{"formula": "hexagonal lanthanum sesquioxide", "sg": "P-3m1, trigonal", "case": "defect pair of substitutional germanium on the lanthanum site and substitutional yttrium on the lanthanum site, charge +1, atom: Y with 6 O at 2.23 to 2.48 Å, part of the defect", "xc": "PBEsol ΔSCF on r2SCAN geometries", "remark": "such values missed their lab check, which had only other elements", "Y 3d core-level shift with respect to Y_La in the 0 charge state [eV]": 0.10}